Calculated properties

compound, system, method, remark, ⁷¹Ga quadrupole coupling C_Q (eQV_zz/h) [MHz], electric field gradient asymmetry parameter
amorphous InGaZnO4 (cooled at 3 K/ps), "Ga atom (neighbours O at 1.81, 1.85, 1.87 and 1.87 Å; nearest metal Zn at 2.80 Å; 2.29 Å from the defect) at an O vacancy (charge +2; the missing O was bonded to 2 In, 1 Ga and 1 Zn; nearest metals In at 2.0 Å, Zn at 2.1 Å, Ga at 2.3 Å, In at 2.8 Å and In at 2.8 Å)", DFT (r2SCAN), such values missed their lab check; a learned potential made the glass; includes a lasting rearrangement of the glass, 16.1, 0.47